r²SCAN solubility by mass action in a pair-diffusion simulation run on doped Si layer (d = 40 nm, N_P = 5×10²⁰ cm⁻³) on a substrate with N_B = 1×10¹⁸ cm⁻³ after t = 0.001 s at T = 1250 °C finished: active surface dopant concentration N_s = 32.3 10¹⁹ cm⁻³